Calculations on a Co-on-Pd substitution (Co_Pd) (next to 4 Pd and 8 V) in V2Pd3 [I4/mmm, #139] (site fraction 1/15) with r²SCAN+rVV10 yield a mean density of states in a window of roughly ±0.4 eV centred on E_F of 0.906 states/eV per atom. With hybrid DFT (HSE06), we obtain for the (11-20) surface of RbLiPdF6 [P312] (5.2 Å film) a calculated band gap of 2.18 eV. Calculations on a (11-20) film of LaFe2Si (about 8 Å thick (on the ordered crystal's own axes), with Os for the outermost Fe) with DFT (PBEsol) yield a mean NN distance of 2.420 Å, a vertical height h between the lowest and highest atoms of 6.823 Å and a nearest-neighbor distance between a substituted site and the rest of the film of 2.305 Å. With DFT (PBEsol), we obtain for the (10-11) surface of SrMn2F6 [P-31m] (10.5 Å film) a net magnetic moment μ of 1.11 μB/atom. Calculations on Ta2Nb3Fe [Cm, #8] with WC yield a net magnetic moment μ of 0.04 μB/atom. With SG4, we obtain for the SrAuAg(110) surface [Pnma, #62] (7.9-Å-thick slab) a mean density of states in a window of roughly ±0.2 eV centred on E_F of 0.444 states/eV per atom. Calculations on the (11-20) surface of BaThSb2 [R-3m] (9.2 Å film) with hybrid DFT (HSE06) yield a VBM depth below vacuum of 3.85 eV. With DFT (r2SCAN), we obtain for a neutral Au self-interstitial (Au_i) in Mg3Au12In [P4/mmm, #123] (32-atom simulation cell, with respect to the elemental phases) a formation enthalpy of 2.29 eV. With DFT (PBEsol), we obtain for an Al-on-Sn substitution (Al_Sn) (5-fold site) in Sr2Rh4ZnSn3 [P-4m2, #115] (16.7% Al-doped) a mean density of states in a window of roughly ±0.4 eV centred on E_F of 0.450 states/eV per atom. With HISS, we obtain for Mg8AuAl2 [Immm, #71] a mean density of states in a window of roughly ±0.4 eV centred on E_F of 0.287 states/eV per atom. With BEEF-vdW, we obtain for a neutral W vacancy (V_W) (site 1 of 2) in Ta2W2MoSi10 [Fmm2, #42] (45-atom simulation cell, with respect to the elemental phases) (remark: doubtful: it includes the strain energy of another functional's geometry) a formation enthalpy of 4.02 eV. With vdW-DF2, we obtain for a film with its surfaces parallel to the (010) planes of V2FePt3 (~11 Å thick ({110} of the parent tetragonal lattice)) (remark: not the ground state; doubtful) a net magnetic moment μ of 0.06 μB/atom. With DFT (PBEsol), we obtain for PtPd5Cu6 [Cmmm] an enthalpy of formation of -0.11 eV/atom. With r²SCAN+D3(BJ)+SOC, we obtain for a Sb-on-Se substitution (Sb_Se) in ordered Mg0.25Cd0.75Se0.25Te0.75 [Amm2, #38] (site fraction 1/4) (remark: doubtful: it includes the strain energy of another functional's geometry) a substitution energy of 2.15 eV. With MACE-MPA-0 (machine-learned potential), we obtain for beta-osmium tetraphosphide a V/N of 15.5 Å³ per atom. With optB86b-vdW, we obtain for Sr2AgO2Br [R-3m, #166] a calculated band gap of 2.80 eV. With vdW-DF, we obtain for a Lu-on-Y substitution (Lu_Y) (site 2 of 2) in SrY4Se5 [R-3m, #166] (25% Lu-doped) a mean density of states in a window of roughly ±0.4 eV centred on E_F of 0.410 states/eV per atom. Calculations on a neutral Sn-on-Pd antisite (Sn_Pd) (site 4 of 5) in Pd12Sn3Bi [P4/mmm, #123] (32-atom simulation cell, with respect to the elemental phases) with DFT (PBEsol) yield a formation enthalpy of 1.11 eV. Calculations on a Sb-on-Bi substitution (Sb_Bi) (5-fold site) in BaRhPdBi2 [P-1, #2] (site fraction 1/12) with DFT-LDA yield a mean density of states in a window of roughly ±0.4 eV centred on E_F of 0.614 states/eV per atom. Calculations on a neutral Sb vacancy (V_Sb) (site 1 of 3) in ordered AlP0.4Sb0.6 [R3m, #160] (simulation box of 70 atoms) with hybrid DFT (HSE06) (remark: doubtful: the k-mesh, or the interpolation on it, may be too coarse) yield a highest spin magnetic moment among all atomic sites of 0.047 μ_B. With DFT-LDA, we obtain for Ba3OsRu2Rh3P6 [F222] a mean density of states in a window of roughly ±0.4 eV centred on E_F of 0.411 states/eV per atom. With PET-OMAD-S (machine-learned potential), we obtain for ordered YIn0.2Al0.8 [P4/mmm, #123] a bulk elastic modulus of 60 GPa. Calculations on a neutral Ga vacancy (V_Ga) (site 1 of 4) in ordered Ga0.5Al0.5Se0.875S0.125 [P3m1, #156] (simulation box of 48 atoms) with r²SCAN+D3(BJ)-ATM (remark: doubtful: the moment doesn't fit the electron count, so bands are partly filled on this k-mesh) yield a M_tot per cell of 0.625 μ_B and a highest spin magnetic moment among all atomic sites of 0.043 μ_B. Calculations on a Sn-on-Ti substitution (Sn_Ti) (site 2 of 3) in TiTaO4 [Cmm2, #35] (site fraction 1/6) with DFT (PBEsol) yield a substitution energy of 4.56 eV.